Relaxed structures from a DFT study of interstitial H near the interface of SiO2 on relaxed Si0.75Ge0.25(001)

They can include metastable forms and reference structures, such as a clean host or a free molecule. Learned potentials proposed many of the starting structures, and made any amorphous part.

A periodic cell (Ge24H5O72Si112, charge -1), relaxed in r2SCAN:
213
Lattice="10.9898 0 0 0 10.9898 0 0.0872 0.6446 30.3031" pbc="T T T"
H 2.729 8.344 0.02
O 10.639 5.237 0.117
O 10.915 0.383 0.287
O 5.286 9.133 0.43
O 3.504 10.963 0.374
Ge 6.609 1.217 0.54
Ge 1.728 7.324 0.549
Si 4.691 4.715 0.705
Si 6.567 6.277 0.722
Si 0.954 1.544 0.833
Si 9.866 10.207 0.783
Si 9.502 4.371 0.894
Si 5.77 8.243 1.732
Si 2.738 0.413 1.801
Si 5.596 2.918 1.933
Si 2.876 5.705 1.891
Si 0.112 8.512 1.919
Si 8.204 0.215 2.051
Si 10.817 2.97 2.189
Si 8.208 5.678 2.255
Si 4.211 7.112 3.236
Si 1.538 9.838 3.236
Si 4.157 1.618 3.264
Si 1.44 4.34 3.261
Si 9.685 7.173 3.316
Si 6.941 9.679 3.282
Si 9.523 1.556 3.49
Si 6.929 4.167 3.464
Ge 5.518 0.139 4.621
Si 2.802 2.974 4.648
Si 2.861 8.47 4.642
Ge 0.057 0.135 4.674
Ge 0.05 5.715 4.655
Ge 5.508 5.66 4.683
Si 8.346 8.476 4.735
Si 8.261 2.91 4.886
Ge 1.44 1.586 6.051
Si 4.126 4.304 6.09
Si 9.675 4.333 6.096
Ge 1.461 7.101 6.056
Ge 6.949 7.061 6.081
Si 4.167 9.798 6.079
Ge 6.906 1.474 6.178
Si 9.659 9.822 6.15
Si 2.802 0.171 7.45
Si 0.08 2.993 7.409
Si 5.56 8.468 7.45
Si 5.486 2.92 7.45
Si 2.806 5.696 7.458
Si 8.301 5.666 7.479
Si 0.042 8.429 7.459
Si 8.427 0.264 7.586
Si 4.136 1.563 8.823
Si 1.44 4.31 8.79
Si 6.882 4.284 8.794
Si 4.173 7.09 8.789
Si 9.644 7.07 8.819
Si 1.456 9.75 8.811
Si 6.973 9.82 8.782
Si 9.883 1.797 9.045
H 10.794 2.698 10.054
Si 2.785 2.94 10.171
Si 8.23 2.978 10.192
Ge 10.994 5.634 10.168
Ge 5.498 5.666 10.162
Si 2.823 8.414 10.184
Si 8.266 8.437 10.164
Ge 0.081 11.08 10.22
Ge 5.54 11.152 10.175
Ge 1.456 1.569 11.61
Ge 6.922 1.584 11.611
Si 4.134 4.278 11.566
Si 9.627 4.258 11.579
Ge 1.423 7.016 11.571
Ge 6.909 7.055 11.578
Si 9.625 9.743 11.561
Si 4.173 9.774 11.575
Si 8.287 5.651 12.932
Si 10.967 8.375 12.899
Si 11.024 2.949 12.976
Si 5.534 2.999 12.962
Si 2.773 5.594 12.973
Si 5.502 8.41 12.967
Si 8.327 11.148 12.952
Si 2.873 11.168 12.95
Si 1.381 9.77 14.13
Si 4.252 1.587 14.307
Si 9.656 1.585 14.316
Si 6.873 4.403 14.346
Si 4.074 7.034 14.297
Si 9.645 6.973 14.293
Si 6.966 9.736 14.278
Si 1.424 4.251 14.415
Si 8.278 3.007 15.616
Si 2.64 8.405 15.559
Si 8.333 8.374 15.648
Ge 0.074 11.128 15.621
Si 2.811 2.816 15.742
Ge 5.678 11.16 15.661
Ge 0.056 5.709 15.804
Ge 5.459 5.803 15.783
Ge 3.742 10.132 16.702
Si 2.003 0.808 16.837
Si 10.117 9.333 16.843
Si 7.107 1.573 16.998
Si 0.873 7.686 16.961
Si 4.188 4.228 17.067
Si 6.879 7.247 17.134
Ge 9.734 4.127 17.166
H 10.732 3.064 17.645
O 8.35 0.97 17.925
O 7.513 6.123 18.124
O 3.263 5.057 18.197
O 6.304 8.392 18.186
H 3.922 9.733 18.157
Si 5.458 2.62 18.256
O 9.733 9.765 18.402
O 1.833 0.666 18.509
O 1.105 7.581 18.618
O 4.336 1.493 18.686
Si 8.721 5.407 18.918
Si 8.836 10.933 19.067
O 0.851 5.094 19.326
Si 2.893 1.495 19.413
O 2.224 2.946 19.411
Si 2.348 4.522 19.42
O 9.742 6.572 19.443
O 6.066 3.138 19.673
Si 0.353 6.598 19.658
Si 6.455 9.06 19.651
O 7.48 10.301 19.69
O 9.714 0.706 20.216
O 8.066 4.726 20.248
O 5.006 9.591 20.188
Si 6.61 4.207 20.731
O 5.528 5.404 20.838
O 6.985 7.985 20.763
O 3.138 1.048 20.938
O 2.954 4.917 20.859
O 3.785 7.381 20.872
O 0.742 6.92 21.191
Si 4.102 5.889 21.402
Si 4.189 8.857 21.386
Si 10.26 11.298 21.689
O 2.865 9.644 21.852
O 9.948 9.723 21.855
O 0.855 0.479 21.963
O 6.759 3.45 22.143
Si 2.439 11.192 22.113
Si 6.732 8.024 22.367
O 5.257 8.672 22.617
Si 0.425 6.639 22.744
O 9.451 1.133 22.817
O 6.862 6.529 22.941
O 4.043 5.855 23.013
O 10.919 5.144 23.128
O 10.107 7.486 23.131
O 7.825 8.918 23.138
Si 9.434 8.928 23.152
O 2.989 0.595 23.581
O 1.741 6.984 23.631
O 4.994 2.23 23.741
Si 6.346 3.092 23.657
Si 9.062 1.834 24.219
Si 3.096 6.327 24.241
O 7.497 2.164 24.275
O 9.918 3.172 24.378
Si 10.037 4.763 24.44
Si 7.038 5.867 24.407
O 6.195 4.484 24.48
O 9.901 9.573 24.521
Si 3.936 1.391 24.625
O 8.593 5.48 24.555
O 2.781 5.032 25.137
O 3.885 7.408 25.148
O 3.019 2.445 25.427
O 9.356 0.911 25.503
O 6.485 6.944 25.496
O 4.662 11.431 25.73
O 10.835 5.178 25.775
Si 10.065 10.494 25.799
O 0.665 10.682 26.01
Si 3.154 3.864 26.174
Si 5.12 7.521 26.198
O 5.221 9.061 26.686
O 4.607 4.053 26.854
Si 4.495 10.472 27.043
O 9.409 9.8 27.106
O 2.909 10.262 27.286
O 2.157 3.893 27.417
Si 10.575 5.135 27.363
Si 1.432 10.866 27.421
O 4.853 6.595 27.497
O 9.078 5.659 27.703
O 1.364 1.432 27.789
O 10.713 3.614 27.953
Si 5.139 5.073 27.991
O 0.67 6.156 28.019
O 6.711 4.72 28.103
Si 1.179 2.951 28.265
O 5.066 11.096 28.44
O 0.622 10.008 28.526
Si 10.054 9.524 28.564
Si 7.948 5.444 28.838
O 10.088 7.979 28.98
O 4.436 4.913 29.438
Si 0.321 6.972 29.385
O 7.372 6.825 29.503
H 7.404 2.384 29.603
O 9.238 10.336 29.69
O 1.555 3.031 29.824
O 8.56 4.491 30.012
Si 5.069 11.234 30.086

A periodic cell (Ge24H5O72Si112, charge -1), relaxed in r2SCAN:
213
Lattice="10.9898 0 0 0 10.9898 0 0.0872 0.6446 30.3031" pbc="T T T"
H 2.703 8.343 0.01
O 10.605 5.24 0.114
O 10.898 0.379 0.286
O 5.266 9.131 0.415
O 3.477 10.957 0.367
Ge 6.575 1.23 0.534
Ge 1.702 7.328 0.548
Si 4.665 4.718 0.707
Si 6.542 6.277 0.721
Si 0.933 1.543 0.832
Si 9.843 10.209 0.782
Si 9.47 4.366 0.885
Si 5.741 8.246 1.723
Si 2.715 0.405 1.797
Si 5.562 2.923 1.938
Si 2.846 5.707 1.888
Si 0.085 8.514 1.925
Si 8.18 0.234 2.034
Si 10.781 2.971 2.178
Si 8.183 5.673 2.254
Si 1.389 4.348 3.246
Si 4.179 7.12 3.226
Si 1.514 9.842 3.239
Si 4.117 1.618 3.256
Si 9.661 7.166 3.317
Si 6.915 9.699 3.251
Si 9.496 1.562 3.491
Si 6.897 4.171 3.465
Ge 5.477 0.129 4.59
Si 2.747 2.983 4.611
Si 2.834 8.471 4.64
Ge 0.037 0.151 4.669
Ge 0.019 5.707 4.671
Ge 5.473 5.666 4.662
Si 8.318 8.497 4.692
Si 8.242 2.918 4.888
Si 4.072 4.307 6.043
Ge 6.923 7.09 6.033
Ge 6.842 1.49 6.142
Ge 1.419 1.595 6.064
Si 9.652 4.321 6.13
Ge 1.435 7.102 6.067
Si 4.143 9.802 6.072
Si 9.663 9.798 6.121
Si 2.8 0.177 7.448
Si 5.392 2.932 7.388
Si 8.28 5.732 7.421
Si 5.522 8.456 7.432
Si 8.306 0.162 7.49
Si 0.034 2.959 7.467
Si 2.788 5.683 7.453
Si 0.03 8.438 7.48
Si 6.632 4.511 8.542
Si 9.723 1.513 8.816
Si 4.127 1.567 8.825
Si 1.43 4.298 8.81
Si 4.133 7.098 8.785
Si 9.634 7.061 8.825
Si 1.454 9.778 8.825
Si 6.923 9.78 8.807
H 7.609 3.605 9.515
Si 2.801 2.951 10.181
Ge 11.009 5.641 10.182
Ge 5.455 5.71 10.171
Si 2.821 8.446 10.181
Si 8.28 8.438 10.177
Ge 0.075 11.134 10.21
Ge 5.548 11.176 10.179
Si 8.606 2.686 10.445
Ge 1.467 1.591 11.624
Si 4.153 4.28 11.575
Ge 1.452 7.023 11.579
Ge 6.926 7.045 11.581
Si 4.194 9.781 11.577
Si 9.637 9.769 11.562
Ge 6.963 1.524 11.675
Si 9.741 4.265 11.681
Si 8.301 5.639 12.937
Si 10.986 8.383 12.887
Si 2.886 11.171 12.944
Si 5.569 3.009 12.952
Si 2.799 5.595 12.982
Si 5.524 8.409 12.972
Si 8.351 11.116 13.007
Si 0.104 2.96 13.061
Si 1.397 9.774 14.133
Si 4.283 1.586 14.293
Si 9.681 1.581 14.34
Si 4.099 7.034 14.3
Si 9.681 6.961 14.286
Si 6.993 9.698 14.313
Si 6.898 4.396 14.357
Si 1.5 4.253 14.471
Si 8.304 3.007 15.632
Si 2.663 8.408 15.557
Ge 0.102 11.128 15.64
Si 8.365 8.337 15.668
Ge 5.701 11.153 15.656
Si 2.881 2.811 15.769
Ge 0.095 5.708 15.82
Ge 5.488 5.803 15.789
Ge 3.768 10.132 16.702
Si 2.037 0.808 16.848
Si 10.14 9.327 16.853
Si 7.121 1.568 17.001
Si 0.901 7.691 16.967
Si 4.239 4.231 17.097
Ge 9.758 4.13 17.182
Si 6.906 7.228 17.152
H 10.755 3.066 17.657
O 8.364 0.953 17.919
O 3.283 5.064 18.197
O 7.514 6.098 18.154
O 6.328 8.382 18.192
H 3.956 9.728 18.154
Si 5.496 2.622 18.286
O 9.747 9.755 18.41
O 1.867 0.66 18.518
O 1.132 7.59 18.624
O 4.366 1.503 18.718
Si 8.741 5.405 18.941
Si 8.848 10.925 19.07
O 0.868 5.103 19.319
Si 2.913 1.503 19.424
O 2.236 2.95 19.396
Si 2.362 4.526 19.416
O 9.76 6.584 19.438
O 6.141 3.116 19.694
Si 0.372 6.606 19.658
Si 6.468 9.053 19.657
O 7.492 10.295 19.695
O 9.723 0.708 20.213
O 5.016 9.585 20.184
O 8.099 4.739 20.287
Si 6.642 4.205 20.753
O 5.538 5.385 20.837
O 6.99 7.981 20.775
O 2.965 4.913 20.858
O 3.802 7.374 20.877
O 3.138 1.066 20.954
O 0.755 6.92 21.192
Si 4.115 5.88 21.405
Si 4.195 8.857 21.384
Si 10.259 11.298 21.691
O 2.869 9.646 21.838
O 9.936 9.725 21.851
O 0.854 0.472 21.969
Si 2.44 11.191 22.116
O 6.775 3.459 22.172
Si 6.729 8.024 22.378
O 5.258 8.684 22.62
Si 0.432 6.642 22.745
O 9.446 1.136 22.814
O 4.047 5.843 23.015
O 6.84 6.528 22.954
O 10.923 5.149 23.131
O 10.114 7.491 23.127
O 7.825 8.91 23.151
Si 9.434 8.929 23.153
O 2.99 0.587 23.584
O 1.749 6.989 23.629
Si 6.346 3.092 23.679
O 4.987 2.239 23.751
Si 9.057 1.835 24.219
Si 3.099 6.323 24.239
O 7.488 2.147 24.29
O 9.9 3.181 24.365
Si 10.032 4.77 24.438
Si 7.034 5.871 24.421
O 6.202 4.482 24.506
O 9.906 9.581 24.517
Si 3.928 1.392 24.629
O 8.594 5.499 24.551
O 2.771 5.032 25.136
O 3.888 7.406 25.142
O 3.001 2.443 25.425
O 9.369 0.918 25.502
O 6.484 6.946 25.512
O 4.653 11.432 25.734
O 10.826 5.174 25.778
Si 10.067 10.496 25.798
O 0.667 10.675 26.012
Si 3.134 3.861 26.174
Si 5.113 7.522 26.204
O 5.212 9.063 26.69
O 4.584 4.049 26.858
Si 4.485 10.474 27.047
O 9.4 9.806 27.101
O 2.901 10.261 27.296
O 2.131 3.891 27.411
Si 10.556 5.134 27.365
Si 1.424 10.864 27.428
O 4.829 6.594 27.497
O 9.059 5.66 27.698
O 1.347 1.43 27.792
O 10.691 3.612 27.955
Si 5.116 5.072 27.992
O 0.65 6.154 28.023
O 6.689 4.726 28.092
Si 1.157 2.95 28.266
O 5.057 11.105 28.438
O 0.608 10.006 28.529
Si 10.038 9.526 28.562
Si 7.924 5.449 28.83
O 10.065 7.98 28.972
O 4.416 4.909 29.439
Si 0.295 6.973 29.386
O 7.347 6.827 29.5
H 7.35 2.406 29.59
O 9.219 10.337 29.687
O 1.534 3.033 29.823
O 8.528 4.49 30.002
Si 5.047 11.237 30.084

A periodic cell (Ge24H5O72Si112, charge +1), relaxed in r2SCAN:
213
Lattice="10.9898 0 0 0 10.9898 0 0.0872 0.6446 30.3031" pbc="T T T"
H 2.729 8.344 0.03
O 10.634 5.247 0.138
O 10.901 0.369 0.293
O 5.273 9.124 0.422
O 3.499 10.952 0.369
Ge 6.595 1.204 0.529
Ge 1.72 7.317 0.525
Si 4.678 4.698 0.686
Si 6.556 6.258 0.699
Si 0.941 1.534 0.813
Si 9.851 10.188 0.762
Si 9.494 4.358 0.874
Si 5.759 8.223 1.705
Si 2.723 0.399 1.778
Si 5.581 2.902 1.922
Si 2.864 5.695 1.869
Si 0.101 8.493 1.902
Si 8.191 0.2 2.031
Si 10.807 2.961 2.176
Si 8.191 5.654 2.239
Si 4.132 1.605 3.246
Si 1.429 4.332 3.242
Si 4.199 7.096 3.218
Si 1.528 9.821 3.216
Si 9.677 7.138 3.291
Si 6.93 9.659 3.252
Si 9.513 1.542 3.466
Si 6.914 4.152 3.451
Ge 0.056 0.134 4.647
Ge 5.485 0.104 4.577
Si 2.777 2.962 4.631
Ge 0.044 5.696 4.647
Si 2.848 8.453 4.622
Ge 5.491 5.642 4.664
Si 8.325 8.434 4.692
Si 8.261 2.901 4.865
Ge 1.449 7.093 6.048
Ge 6.851 1.477 6.102
Ge 1.426 1.577 6.052
Si 4.099 4.294 6.065
Si 9.672 4.315 6.096
Ge 6.935 7.039 6.061
Si 4.148 9.781 6.061
Si 9.674 9.761 6.074
Si 2.798 0.167 7.433
Si 0.04 2.95 7.446
Si 5.455 2.906 7.419
Si 2.781 5.674 7.445
Si 5.527 8.429 7.423
Si 8.286 11.095 7.425
Si 8.312 5.665 7.459
Si 0.045 8.431 7.462
Si 9.668 1.498 8.732
Si 6.862 4.291 8.734
Si 4.123 1.559 8.812
Si 1.433 4.283 8.805
Si 4.152 7.066 8.782
Si 9.638 7.072 8.815
Si 1.439 9.791 8.811
Si 6.916 9.762 8.794
Si 8.076 2.697 9.949
Si 2.806 2.952 10.179
Ge 0.077 5.705 10.161
Ge 5.508 5.66 10.167
Si 2.829 8.442 10.175
Si 8.279 8.444 10.171
Ge 5.518 11.145 10.17
Ge 0.043 11.165 10.202
H 9.111 3.537 10.83
Ge 6.903 1.542 11.648
Ge 1.456 1.608 11.611
Si 4.143 4.296 11.578
Ge 1.472 7.064 11.603
Ge 6.907 7.074 11.571
Si 4.167 9.78 11.587
Si 9.63 9.778 11.555
Si 9.878 4.511 11.832
Si 10.98 8.41 12.899
Si 5.544 3.021 12.966
Si 2.802 5.619 12.998
Si 8.252 5.71 12.995
Si 5.511 8.426 12.982
Si 2.861 11.185 12.95
Si 8.348 11.152 12.979
Si 0.118 2.96 13.089
Si 1.384 9.794 14.15
Si 4.26 1.599 14.304
Si 9.675 7.012 14.32
Si 4.095 7.055 14.324
Si 6.977 9.747 14.296
Si 9.657 1.606 14.353
Si 6.878 4.401 14.382
Si 1.491 4.294 14.49
Si 2.652 8.428 15.571
Ge 0.087 11.151 15.646
Si 8.294 3.029 15.656
Si 8.346 8.397 15.672
Ge 5.684 11.177 15.662
Si 2.862 2.831 15.778
Ge 0.071 5.733 15.842
Ge 5.476 5.82 15.809
Ge 3.758 10.151 16.715
Si 2.023 0.828 16.857
Si 10.128 9.357 16.87
Si 7.113 1.581 17.018
Si 0.89 7.718 16.985
Si 4.227 4.244 17.113
Ge 9.754 4.145 17.209
Si 6.898 7.26 17.16
H 10.763 3.074 17.638
O 8.366 0.958 17.905
O 7.537 6.122 18.121
O 3.275 5.085 18.195
O 6.316 8.403 18.191
H 3.953 9.748 18.164
Si 5.481 2.623 18.305
O 9.737 9.773 18.419
O 1.847 0.676 18.514
O 1.12 7.615 18.629
O 4.343 1.508 18.706
Si 8.735 5.433 18.957
Si 8.836 10.945 19.085
O 0.862 5.127 19.303
Si 2.893 1.517 19.432
O 2.227 2.968 19.367
Si 2.353 4.544 19.421
O 9.759 6.606 19.441
O 6.13 3.123 19.698
Si 0.371 6.626 19.674
Si 6.453 9.071 19.668
O 7.469 10.321 19.682
O 9.711 0.73 20.216
O 4.997 9.594 20.178
O 8.078 4.756 20.279
Si 6.629 4.213 20.768
O 5.525 5.39 20.832
O 6.987 7.997 20.771
O 2.957 4.918 20.859
O 3.793 7.38 20.872
O 3.119 1.081 20.954
O 0.765 6.933 21.198
Si 4.106 5.89 21.411
Si 4.181 8.862 21.387
Si 10.247 11.306 21.697
O 2.855 9.655 21.829
O 9.921 9.73 21.831
O 0.842 0.48 21.967
Si 2.426 11.197 22.121
O 6.776 3.46 22.174
Si 6.726 8.032 22.38
O 5.252 8.689 22.614
O 9.429 1.133 22.819
Si 0.435 6.653 22.754
O 6.841 6.532 22.944
O 4.042 5.853 23.017
O 10.928 5.156 23.12
O 10.111 7.499 23.118
Si 9.432 8.938 23.143
O 7.822 8.918 23.15
O 2.987 0.588 23.582
O 1.749 6.998 23.64
Si 6.347 3.094 23.686
O 4.989 2.238 23.751
Si 9.057 1.837 24.227
Si 3.098 6.329 24.248
O 7.491 2.158 24.305
O 9.911 3.179 24.355
Si 10.037 4.767 24.424
Si 7.041 5.873 24.412
O 6.199 4.49 24.501
O 8.599 5.495 24.539
O 9.921 9.598 24.496
Si 3.929 1.389 24.626
O 2.772 5.032 25.137
O 3.895 7.403 25.154
O 3.002 2.437 25.425
O 9.379 0.923 25.51
O 6.498 6.948 25.506
O 4.652 11.425 25.73
O 10.836 5.172 25.765
Si 10.078 10.498 25.788
O 0.677 10.671 26.014
Si 3.142 3.857 26.166
Si 5.129 7.518 26.204
O 5.227 9.056 26.697
O 4.596 4.041 26.847
Si 4.493 10.464 27.037
O 9.412 9.789 27.086
Si 10.569 5.118 27.347
O 2.913 10.248 27.31
O 2.149 3.887 27.414
Si 1.436 10.852 27.427
O 4.861 6.587 27.503
O 9.073 5.647 27.691
O 1.366 1.416 27.808
O 10.703 3.599 27.944
Si 5.132 5.059 27.977
O 0.659 6.134 28.023
O 6.7 4.694 28.107
Si 1.171 2.941 28.253
O 5.071 11.098 28.433
Si 10.047 9.513 28.543
O 0.616 9.995 28.531
Si 7.943 5.425 28.817
O 10.075 7.97 28.978
O 4.427 4.894 29.431
Si 0.303 6.961 29.372
O 7.37 6.805 29.495
H 7.402 2.389 29.609
O 9.224 10.32 29.677
O 1.536 3.033 29.82
O 8.559 4.476 29.998
Si 5.06 11.223 30.067

A periodic cell (Ge24H5O72Si112, charge +1), relaxed in r2SCAN:
213
Lattice="10.9898 0 0 0 10.9898 0 0.0872 0.6446 30.3031" pbc="T T T"
H 2.739 8.361 0.024
O 10.648 5.26 0.137
O 10.916 0.384 0.292
O 5.285 9.142 0.42
O 3.51 10.969 0.368
Ge 6.605 1.224 0.52
Ge 1.729 7.335 0.518
Si 4.687 4.716 0.684
Si 6.565 6.277 0.696
Si 0.954 1.551 0.812
Si 9.864 10.205 0.759
Si 9.503 4.379 0.875
Si 5.769 8.243 1.703
Si 2.736 0.417 1.779
Si 5.594 2.921 1.918
Si 2.871 5.714 1.863
Si 0.113 8.511 1.9
Si 8.203 0.225 2.023
Si 10.816 2.977 2.173
Si 8.202 5.681 2.239
Si 4.147 1.626 3.245
Si 1.436 4.351 3.235
Si 4.205 7.116 3.211
Si 6.941 9.687 3.246
Si 1.538 9.838 3.216
Si 9.687 7.166 3.296
Si 6.928 4.172 3.445
Si 9.525 1.558 3.465
Ge 5.5 0.127 4.58
Si 2.781 2.978 4.623
Ge 0.054 5.713 4.644
Si 2.858 8.47 4.622
Ge 0.067 0.15 4.65
Ge 5.499 5.661 4.652
Si 8.343 8.482 4.691
Si 8.274 2.921 4.86
Ge 1.454 7.112 6.044
Ge 6.932 7.084 6.032
Ge 6.877 1.495 6.106
Ge 1.438 1.594 6.052
Si 4.096 4.321 6.053
Si 9.688 4.323 6.095
Si 4.159 9.803 6.058
Si 9.682 9.803 6.102
Si 2.812 0.182 7.436
Si 5.438 2.903 7.395
Si 2.784 5.695 7.444
Si 8.344 5.733 7.415
Si 5.536 8.458 7.424
Si 0.065 2.967 7.454
Si 0.054 8.446 7.465
Si 8.303 11.144 7.473
Si 6.708 4.504 8.558
Si 9.719 1.529 8.781
Si 4.136 1.567 8.829
Si 1.447 4.303 8.807
Si 4.132 7.112 8.774
Si 9.662 7.082 8.829
Si 1.457 9.794 8.811
Si 6.933 9.776 8.803
H 7.566 3.625 9.581
Si 2.809 2.955 10.182
Ge 0.039 5.65 10.18
Ge 5.47 5.725 10.179
Si 2.816 8.447 10.19
Si 8.292 8.448 10.177
Ge 0.082 11.149 10.215
Ge 5.549 11.159 10.181
Si 8.558 2.706 10.425
Ge 1.479 1.598 11.628
Si 4.159 4.282 11.577
Ge 1.456 7.027 11.589
Ge 6.939 7.066 11.585
Si 4.189 9.779 11.586
Si 9.647 9.771 11.566
Ge 6.939 1.519 11.682
Si 9.728 4.296 11.671
Si 10.992 8.387 12.9
Si 5.568 3.013 12.974
Si 2.806 5.603 12.991
Si 8.29 5.649 12.955
Si 5.523 8.412 12.983
Si 8.36 11.114 13.017
Si 2.882 11.171 12.957
Si 0.098 2.952 13.056
Si 1.396 9.778 14.147
Si 4.274 1.589 14.306
Si 4.102 7.04 14.316
Si 9.676 6.974 14.296
Si 6.984 9.712 14.318
Si 9.679 1.587 14.356
Si 6.895 4.402 14.377
Si 1.482 4.27 14.465
Si 8.307 3.017 15.647
Si 2.665 8.415 15.567
Ge 0.1 11.13 15.649
Si 8.36 8.354 15.669
Ge 5.697 11.165 15.668
Si 2.86 2.817 15.765
Ge 0.08 5.715 15.828
Ge 5.484 5.808 15.803
Ge 3.769 10.137 16.714
Si 2.034 0.812 16.856
Si 10.136 9.333 16.862
Si 7.127 1.574 17.015
Si 0.9 7.697 16.975
Si 4.227 4.231 17.098
Ge 9.765 4.132 17.202
Si 6.906 7.239 17.162
H 10.773 3.061 17.636
O 8.381 0.95 17.899
O 7.534 6.097 18.127
O 3.28 5.076 18.183
O 6.331 8.39 18.19
H 3.964 9.732 18.163
Si 5.489 2.618 18.294
O 9.743 9.756 18.41
O 1.861 0.666 18.514
O 1.131 7.597 18.62
O 4.357 1.497 18.701
Si 8.744 5.416 18.952
Si 8.849 10.933 19.075
O 0.87 5.112 19.304
Si 2.909 1.509 19.428
O 2.243 2.96 19.365
Si 2.365 4.536 19.414
O 9.766 6.593 19.431
O 6.129 3.13 19.688
Si 0.378 6.612 19.666
Si 6.466 9.064 19.664
O 7.481 10.315 19.675
O 9.726 0.718 20.206
O 5.01 9.589 20.175
O 8.094 4.74 20.278
Si 6.636 4.213 20.759
O 2.973 4.915 20.849
O 5.54 5.398 20.826
O 7.002 7.995 20.771
O 3.801 7.38 20.869
O 3.137 1.077 20.952
O 0.769 6.925 21.191
Si 4.119 5.889 21.404
Si 4.194 8.86 21.384
Si 10.26 11.303 21.69
O 2.869 9.654 21.829
O 9.934 9.728 21.833
O 0.855 0.478 21.96
Si 2.438 11.196 22.117
O 6.774 3.459 22.167
Si 6.739 8.031 22.379
O 5.264 8.687 22.611
Si 0.443 6.648 22.748
O 9.443 1.136 22.809
O 6.852 6.532 22.944
O 4.053 5.85 23.011
O 10.936 5.152 23.12
O 10.121 7.495 23.116
Si 9.444 8.935 23.144
O 7.834 8.917 23.152
O 2.992 0.59 23.581
O 1.759 6.995 23.631
O 4.992 2.243 23.749
Si 6.352 3.094 23.68
Si 9.063 1.837 24.216
Si 3.109 6.328 24.24
O 7.496 2.154 24.291
O 9.914 3.179 24.356
Si 10.045 4.767 24.424
Si 7.05 5.873 24.412
O 6.211 4.489 24.499
O 8.608 5.498 24.544
O 9.935 9.591 24.499
Si 3.934 1.392 24.623
O 2.787 5.033 25.132
O 3.903 7.406 25.145
O 3.009 2.438 25.429
O 9.38 0.92 25.499
O 6.504 6.949 25.506
O 4.66 11.428 25.726
O 10.845 5.171 25.765
Si 10.085 10.501 25.784
O 0.683 10.684 26.014
Si 3.151 3.86 26.164
Si 5.134 7.521 26.198
O 5.231 9.06 26.695
O 4.604 4.043 26.85
Si 4.5 10.469 27.034
O 9.419 9.798 27.086
Si 10.577 5.127 27.346
O 2.919 10.258 27.309
O 2.155 3.897 27.41
Si 1.442 10.863 27.426
O 4.862 6.592 27.498
O 9.082 5.658 27.692
O 1.373 1.426 27.812
O 10.711 3.611 27.952
Si 5.138 5.067 27.976
O 0.666 6.148 28.019
O 6.708 4.708 28.108
Si 1.18 2.953 28.253
O 5.079 11.107 28.429
Si 10.054 9.524 28.543
O 0.623 10.004 28.531
Si 7.95 5.442 28.817
O 10.08 7.982 28.981
O 4.435 4.905 29.431
Si 0.312 6.974 29.368
O 7.377 6.823 29.492
H 7.412 2.409 29.6
O 9.235 10.335 29.676
O 1.552 3.048 29.819
O 8.564 4.497 30.003
Si 5.07 11.239 30.062
